DFT results

Task: estimate the r2SCAN meta-GGA result for N on Si's site near the interface of SiO2 on Si(001) (located in Si, interface 1 at a distance of 2.8 Å) (remark: one site in one model; shallow levels aren't counted; includes a wider rearrangement of the stack).
Answer: stable charge with the Fermi level at the VBM of Si 0.00 e and stable charge with the Fermi level at the CBM of Si -1 e